According to BEEF-vdW on rescaled rev-vdW-DF2 geometries, a subsurface F interstitial in CoSi2(110) (Co/Si termination) (weakest-bound of 4 F_ads per cell (4.9 nm⁻²) taken to its lowest-energy site with depth between 2.15 and 4.3 Å, the rest remaining F_ads) (remark: the same calculation in rev-vdW-DF2 missed its lab check on pure metals; metastable, as a structure with another adatom moved lies lower) has an energy relative to F on the surface of 3.34 eV.